Computed values

compound, space group, system, functional, wavenumber of the lowest-lying optical phonon at the Brillouin zone centre (negative if imaginary) [1/cm]
MgAl3, "I4/mmm, #139", on the lattice of VAl3, r²SCAN, 240.8